Simulation summary

Calculations on an O atom (bonded to 1 Ga and 2 Zn; to 1 Ga and 3 Zn without the defect; 3.93 Å from the defect) at interstitial H (charge -1; as a hydroxyl; nearest metals Ga at 2.4 Å, Ga at 2.5 Å, Zn at 2.8 Å, Ga at 2.8 Å and Zn at 3.3 Å) in a-Ga-Zn-O (cation ratio Ga:Zn = 1:2) with HSE06 on r²SCAN geometries (remark: such values missed their lab check; a learned potential made the glass; it may ionize in a larger cell; metals trap two of the electrons, and in HSE06 such forms are almost never as stable as charge +1; includes a lasting rearrangement of the glass) yield a ¹⁷O C_Q of 4.72 MHz.

With r2SCAN meta-GGA, we obtain for a pair made of substitutional gallium on the aluminum site and a hydrogen interstitial defect in theta-Al2O3 (charge -1, C1 symmetry, local vibrational mode: the 3rd highest of 3, a bend or wag of H across its bonds to Al and Al) a KE(defect H)/KE(mode) of 0.92.